Q: What does M11 give for orthorhombic Li$_2$GeTe$_3$ (#44)?
A: The calculated VBM–CBM gap is 5.05 eV.

Q: What does r²SCAN give for hexagonal CdS (+1.5% (0001) biaxial strain)?
A: The out-of-plane strain normal to (0001) is -1.459 %.

Q: What does TASK give for trigonal Ba$_3$Mg$_2$Cu$_2$As$_4$ (#164)?
A: The calculated VBM–CBM gap is 0.82 eV.

Q: What does r²SCAN give for hexagonal In$_2$GaAlO$_6$ (#187) (external pressure of 20 GPa)?
A: The lattice constant a is 3.205 Å, the lattice constant c is 11.64 Å, the volumetric mass density is 6.773 g/cm3, the average nearest-neighbour interatomic distance is 1.907 Å, the shortest O–X distance (X in the first shell) is 1.813 Å and the maximum first-shell O–neighbour separation r$_{max}$ is 2.126 Å.

Task: estimate the OFR2 result for MnFeGa (I4mm).
Answer: calculated VBM–CBM gap 0.00 eV

Task: estimate the r²SCAN result for monoclinic La$_2$C$_2$N$_4$ClF (#6).
Answer: static k value 13.6

Task: estimate the PET-OMat-S+D3(BJ) (machine-learned potential) result for TaMnCoAl (F-43m).
Answer: compression modulus 222 GPa

Q: What does r²SCAN give for monoclinic Pb$_3$Se$_2$Te (#11)?
A: The E$_{form}$ is -0.62 eV atom⁻¹.